Computed values

When tantalum at the Σ13 (431)[$\bar{1}$11] symmetric tilt boundary of face-centered cubic Cu (one solute atom per 0.98 nm²) is calculated with RPBE (remark: only its sign in r2SCAN was checked against measurements), the ΔW$_{sep}$ per solute atom (Rice-Wang), as-cleaved solute site, negative for embrittlement is 1.07 eV.
We ran DFT-r2SCAN on Cl-on-Si substitution at the tetragonal-MoSi$_2$(110)/wurtzite-AlN(000$\bar{1}$) coincidence interface, N-terminated on the AlN side (one solute atom per 0.71 nm², matched at 4:9 surface cells, rotated by 0.1°, AlN strained by -2.8% and -3.1%) (remark: this method missed its lab check; an idealized interface, with no sites tried inside the AlN; the conductor would break within itself first; the fracture surfaces are metastable) and found that its Rice-Wang change in work of separation per solute atom, solute on the MoSi$_2$ fracture surface (negative if embrittling) is -3.49 eV and its segregation-induced change in W$_{sep}$ per unit area (solute staying on the MoSi$_2$ fracture surface) is -0.79 J/m^2.
We ran DFT-PBEsol on Ar at the coincidence interface of Mo(110) with bcc Ta(110) (one solute atom per 0.63 nm², matched at 9:8 surface cells, rotated by 19.5°, Ta strained by 1.1% and 1.1%) (remark: the same calculation in r2SCAN missed its lab check; an idealized interface, with no sites tried inside the Ta; an atom of the conductor has entered the other material) and found that its Δ(2γ_int) per solute atom in the Rice-Wang model, solute on the Mo fracture surface (negative = embrittling) is -7.94 eV.
When the Ge-doped (11$\bar{2}$2)[1$\bar{1}$00] symmetric tilt GB in hcp Ru (one solute atom per 0.95 nm²) is calculated with RPBE (remark: only its sign in r2SCAN was checked against measurements), the Rice-Wang strengthening energy per solute atom (positive = strengthening, negative = embrittling), solute in its most stable site on either fracture surface is -1.71 eV.
We ran DFT-r2SCAN on Mg at the Mo(110)/TaN(0001) coincidence interface with N-terminated WC-type TaN (one solute atom per 1.05 nm², matched at 15:14 surface cells, rotated by 0.4°, TaN strained by 1.4% and -0.7%) (remark: this method missed its lab check; an idealized interface, with no sites tried inside the TaN; the fracture surfaces are metastable) and found that its Δ(2γ_int) per solute atom in the Rice-Wang model, solute on the Mo fracture surface (negative = embrittling) is -0.65 eV and its segregation-induced change in ideal work of fracture per unit area, solute ending up on the Mo fracture surface is -0.10 J/m^2.
We ran DFT-r2SCAN on interstitial N at the coincidence interface of Al-terminated θ-CuAl2(001) with Ta-terminated WC-type TaN(0001) (one solute atom per 1.08 nm², matched at 3:15 surface cells, rotated by 15°, TaN strained by 0.1% and -3.7%) (remark: this method missed its lab check; an idealized interface, with no sites tried inside the TaN; the host has moments that may be an artifact; the conductor would break within itself first; the fracture surfaces are metastable) and found that its Rice-Wang change in work of separation per solute atom, solute on the TaN fracture surface (negative if embrittling) is -0.88 eV and its segregation-induced change in W$_{sep}$ per unit area (solute staying on the TaN fracture surface) is -0.13 J/m^2.
We ran DFT-r2SCAN on Pt at the Σ5 (310)[001] symmetric tilt grain boundary in fcc Rh (one solute atom per 0.91 nm²) (remark: only its sign was checked against measurements) and found that its ΔW$_{sep}$ per solute atom (Rice-Wang), as-cleaved solute site, negative for embrittlement is -0.14 eV and its change in work of separation per unit area (solute left in its as-cleaved position) is -0.02 J/m^2.
We ran DFT-PBEsol on Sb segregant at the Σ3 (111)[1$\bar{1}$0] STGB in bcc Mo (one solute atom per 0.69 nm²) (remark: only its sign in r2SCAN was checked against measurements) and found that its ΔW$_{sep}$ per solute atom (Rice-Wang), as-cleaved solute site, negative for embrittlement is -1.89 eV.
When arsenic on Si sites in the B20 CoSi(001) / N-terminated TiN(111) coincidence interface (one solute atom per 1.15 nm², matched at 6:15 surface cells, rotated by 0°, TiN strained by 1.5% and -2.4%) is calculated with DFT-r2SCAN (remark: this method missed its lab check; an idealized interface, with no sites tried inside the TiN; r2SCAN probably overstates its magnetism; may not be fully relaxed; the host has moments that may be an artifact; the interface was relaxed in a higher electronic state), the Rice-Wang change in work of separation per solute atom, solute on the CoSi fracture surface (negative if embrittling) is -1.05 eV and the segregation-induced change in W$_{sep}$ per unit area (solute staying on the CoSi fracture surface) is -0.15 J/m^2.
When ruthenium at the coincidence-lattice interface between the (111) face of Rh and the (001) face of TiN (one solute atom per 1.00 nm², matched at 16:11 surface cells, rotated by 4.3°, TiN strained by 2.4% and -0.8%) is calculated with DFT-PBEsol (remark: the same calculation in r2SCAN missed its lab check; an idealized interface, with no sites tried inside the TiN), the Rice-Wang change in work of separation per solute atom, solute on the TiN fracture surface (negative if embrittling) is 3.39 eV.
We ran RPBE on Ru on Mo at the coincident-site interface of tetragonal MoSi$_2$ (110) and β Si$_3$N$_4$ (0001) (one solute atom per 0.53 nm², matched at 3:1 surface cells, rotated by 29.9°, Si3N4 strained by 3.1% and 2.8%) (remark: the same calculation in r2SCAN missed its lab check; an idealized interface, with no sites tried inside the Si3N4; the fracture surfaces are metastable) and found that its Rice-Wang change in work of separation per solute atom, solute on the MoSi$_2$ fracture surface (negative if embrittling) is 0.60 eV.
We ran RPBE on Rh at the Cu(111)/TiN(111) coincidence interface with N-terminated TiN (one solute atom per 0.66 nm², matched at 4:3 surface cells, rotated by 30°, TiN strained by -2.4% and -2.4%) (remark: the same calculation in r2SCAN missed its lab check; an idealized interface, with no sites tried inside the TiN) and found that its Rice-Wang change in work of separation per solute atom, solute on the TiN fracture surface (negative if embrittling) is 1.00 eV.